| crystal | case | theory | smallest distance between an oxygen atom and any molybdenum atom [angstrom] | Bader charge q_B of the O impurity [e] | O solute Voronoi volume [Å^3] |
|---|---|---|---|---|---|
| interstitial O at the asymmetric 52.2° grain boundary (3 -4 0)/(2 -11 10) (Σ75) in bcc Mo | site ranked 2 of 142 from the most stable by a learned potential, 0.67 solute atoms per nm² | r²SCAN | 2.08 | -1.22 | 12.6 |